Simulation summary

r2SCAN run on CsBeBrCl2 (Cc) finished: lowest Γ-point phonon frequency excluding acoustic modes (imaginary reported as negative) = 32.54 cm-1, one-third of the trace of the high-frequency dielectric tensor = 2.555, directionally averaged long-wavelength refractive index = 1.599
PET-OMAD-S (machine-learned potential) run on MoIr2Al (P4/mmm) finished: average volume per atom = 14 Å³ per atom
HSE06 run on ZrMo4 (R-3m, No. 166) (remark: without LO-TO splitting) finished: top zone-centre optical mode = 256 cm-1
HISS run on LuNbSi (P4/nmm, No. 129) finished: calculated bandgap = 0.0 eV